Computed values

According to r2SCAN, tetragonal LaZnGa₂Al (I4̄m2, #119) has a reflectance (λ = 450 nm) of 57 %, a reflectance (λ = 550 nm) of 57 %, a reflectance (λ = 633 nm) of 56 % and a reflectance (λ = 650 nm) of 57 %. According to r2SCAN, hexagonal Fe₃Al₂Ge (P6₃/mmc, #194) has a reflectance (λ = 450 nm) of 53 %, a reflectance (λ = 550 nm) of 52 %, a reflectance (λ = 633 nm) of 49 % and a reflectance (λ = 650 nm) of 49 %.